First-principles data

With r2SCAN+rVV10, we obtain for BiTe (No. 166) a spectral bandwidth of optical hyperbolicity of 0.00 eV, a metric chroma (C*) of 1, a L* of 96, an a* (CIE 1976 L*a*b*) of 0.00, a b* of 1 and a smallest eigenvalue of the plasma frequency tensor of 10.43 eV.
With r²SCAN, we obtain for CaAg7Al5 (No. 44) a spectral bandwidth of optical hyperbolicity of 0.00 eV, a metric chroma (C*) of 0.0, a L* of 85, an a* (CIE 1976 L*a*b*) of 0.00, a b* of 0.0 and a smallest eigenvalue of the plasma frequency tensor of 3.75 eV.
With r2SCAN+rVV10, we obtain for Na2SnBi3 (No. 31) a spectral bandwidth of optical hyperbolicity of 0.00 eV, a metric chroma (C*) of 1, a L* of 87, an a* (CIE 1976 L*a*b*) of -1, a b* of 0.0 and a smallest eigenvalue of the plasma frequency tensor of 2.96 eV.
Calculations on MnFeAl2 (No. 47) with r²SCAN yield a spectral bandwidth of optical hyperbolicity of 0.00 eV, a metric chroma (C*) of 2, a L* of 75, an a* (CIE 1976 L*a*b*) of 1, a b* of -1 and a smallest eigenvalue of the plasma frequency tensor of 2.73 eV.
With r²SCAN, we obtain for Hf5N4 (P-3m1) a spectral bandwidth of optical hyperbolicity of 0.00 eV, a metric chroma (C*) of 10, a L* of 80, an a* (CIE 1976 L*a*b*) of 4, a b* of 9 and a smallest eigenvalue of the plasma frequency tensor of 4.60 eV.
Calculations on Sc4Si7 (P-6m2) with r²SCAN yield a spectral bandwidth of optical hyperbolicity of 0.00 eV, a metric chroma (C*) of 3, a L* of 82, an a* (CIE 1976 L*a*b*) of 0.00, a b* of 3 and a smallest eigenvalue of the plasma frequency tensor of 2.68 eV.
With r²SCAN, we obtain for Tb3ThC2 (No. 166) a spectral bandwidth of optical hyperbolicity of 0.00 eV, a metric chroma (C*) of 12, a L* of 71, an a* (CIE 1976 L*a*b*) of -3, a b* of 11 and a smallest eigenvalue of the plasma frequency tensor of 2.25 eV.
With r²SCAN, we obtain for NiCuSi (No. 194) a spectral bandwidth of optical hyperbolicity of 0.00 eV, a metric chroma (C*) of 5, a L* of 77, an a* (CIE 1976 L*a*b*) of -4, a b* of 2 and a smallest eigenvalue of the plasma frequency tensor of 5.95 eV.
Calculations on La3Zn2N3 (No. 139) with r²SCAN yield a spectral bandwidth of optical hyperbolicity of 0.00 eV, a metric chroma (C*) of 8, a L* of 64, an a* (CIE 1976 L*a*b*) of 0.00, a b* of 8 and a smallest eigenvalue of the plasma frequency tensor of 1.45 eV.
With r2SCAN+rVV10, we obtain for Sr7LaBi6Br2 (Cm) a spectral bandwidth of optical hyperbolicity of 0.01 eV, a metric chroma (C*) of 3, a L* of 62, an a* (CIE 1976 L*a*b*) of -2, a b* of 2 and a smallest eigenvalue of the plasma frequency tensor of 1.01 eV.
Calculations on BaY3Te4 (R-3m) with r²SCAN yield a spectral bandwidth of optical hyperbolicity of 0.00 eV, a metric chroma (C*) of 22, a L* of 38, an a* (CIE 1976 L*a*b*) of 19, a b* of -11 and a smallest eigenvalue of the plasma frequency tensor of 2.98 eV.
With r2SCAN+rVV10, we obtain for Zr2TiS3Cl3 (No. 2) a spectral bandwidth of optical hyperbolicity of 0.72 eV, a metric chroma (C*) of 17, a L* of 51, an a* (CIE 1976 L*a*b*) of 17, a b* of 0.0 and a planar-surface αs of 66 %.